First-principles data

With GW (G₀W₀@PBE), we obtain for ordered Ga0.5Al0.5As0.5Sb0.5 (space group P3m1, #156) (+0.8% strain applied along the [0001] axis) a calculated smallest direct gap of 0.757 eV.
Calculations on a two-dimensional (2D) nanosheet of ordered In0.5Ga0.5S0.5Se0.5 (biaxial in-plane strain ε = +0.5%) with GGA-PBEsol yield a calculated smallest direct gap of 1.314 eV.